## a single Ni adatom on Ir(111) under 1.5% of biaxial tension
DFT (PBEsol) results
remark: not checked against measurements; functionals disagree on its spin
minimum activation energy for surface diffusion by hopping: 0.270 eV

## a single Ag adatom on Cu(111) under 3% of biaxial compression
DFT (PBEsol) results
remark: not checked against measurements
minimum activation energy for surface diffusion by hopping: 0.030 eV